Simulation summary

wurtzite gallium nitride, Au_Ga center, charge 0, spin 1, about Cs symmetry, nucleus: Ga with 4 N at 1.93 to 1.95 Å, 3.32 Å from the atom with the most spin, mean of 2 alike by DD-PBE0 on HSE06 geometries (remark: the ground state is unsure; the sign means little, as η is near 1) → e²qQ/h for ⁶⁹Ga 5.42 MHz
monoclinic gallium oxide, Ca_Ga–N_O complex, charge +3, spin 1/2, on the O site with 3 Ga at a mean 1.91 Å and the Ga site with 6 O at a mean 2.00 Å, about C1 symmetry, nucleus: Ga with 3 O at 1.78 to 1.79 Å and 1 N at 2.24 Å, 2.24 Å from the atom with the most spin by r2SCAN on HSE06 geometries → e²qQ/h for ⁶⁹Ga 79.2 MHz, net unpaired spin inside the atomic Voronoi polyhedron 0.002 electrons